Calculated properties

1. tetradymite-type Bi2Te2Se (space group R-3m), -1.5% uniaxial strain along [1-100]: MACE-MPA-0+D3(BJ) (machine-learned potential) volume per atom 31.9 Å³ per atom
2. Sr$_{2}$TeCl$_{2}$ (space group R-3m, #166): rev-vdW-DF2 second-order elastic constant C$_{13}$ 10.15 GPa, second-order elastic constant C$_{33}$ 18.02 GPa, second-order elastic constant C$_{44}$ 6.92 GPa, isotropic Poisson ratio (VRH) 0.277
3. In$_{2}$Pd$_{4}$LuMg (space group R-3m, #166): LDA (VWN) density of electronic states g(E) within roughly 0.2 eV on either side of the Fermi level 0.370 states/eV per atom
4. GaAgLiBO$_{4}$ (space group I-4, #82): PBEsol effective mass of electrons 0.39 mₑ
5. AgAu$_{3}$ (space group Pmm2, #25): r2SCAN cell length a 2.876 Å, b-axis length 4.830 Å, lattice parameter c 5.040 Å, theoretical density 16.58 g/cm3, average nearest-neighbor distance ⟨d$_{NN}$⟩ 2.876 Å
6. MoOCl$_{4}$ (space group I4, #79): optB88-vdW G$_{VRH}$ 11.97 GPa, modulus of elasticity (Hill average) 29.49 GPa, second-order elastic constant C$_{11}$ 23.66 GPa, second-order elastic constant C$_{12}$ 12.67 GPa, second-order elastic constant C$_{13}$ 10.93 GPa
7. InTlCl$_{6}$ (space group C2, #5): HSE06+D3 effective mass of electrons 0.84 mₑ
8. Sn$_{2}$ZrBaO$_{6}$ (space group P4mm, #99): LDA (remark: doubtful: it includes the strain energy of another functional's geometry) E$_{f}$ -2.61 eV/atom